Calculations on monoclinic Mg10GeBi [#5] (+2.4% biaxial strain in the (001) plane, other dimensions held) with LDA (remark: doubtful) yield an E_strain of 7.768 meV/atom. Calculations on rhombohedral Mo4ZrHfN6 [#146] (-1.6% biaxial strain in the (0001) plane) with PBE yield a (0001) out-of-plane strain of 0.783 %. With PBE+U, we obtain for orthorhombic Hf2MnCdO6 [#26] a largest local magnetic moment (spin contribution) of 4.620 μB. Calculations on tetragonal Ti2HfSr3O9 [#123] (-1.2% uniaxial strain along [001]) with r²SCAN yield an average transverse strain of 0.257 %. Calculations on orthorhombic Hg2CdMgS4 [#25] with HSE06@PBE yield a calculated smallest direct gap of 1.610 eV. With PET-OMAD-S (machine-learned potential), we obtain for hexagonal ordered Al0.5In0.5N [#187] (remark: doubtful: it includes the strain energy of another functional's geometry) an E_f of 0.01 eV/atom. Calculations on trigonal Mg2CaAs2 [#164] (+1.6% biaxial strain in the (0001) plane) with PBEsol (remark: without LO-TO splitting) yield a highest Γ-point phonon frequency of 270 cm-1. With LDA, we obtain for 1T-NbS2 [P-3m1] a cell volume per atom of 17.7 Å³/atom.